First-principles data

compound  symmetry  method  result
CuGeNO  Pmc21, #26  GW (G0W0 from r2SCAN)  calculated band gap 2.5 eV
Cs2F5KORh  I4mm, #107  r²SCAN  magnetic moment 0.1 μB/atom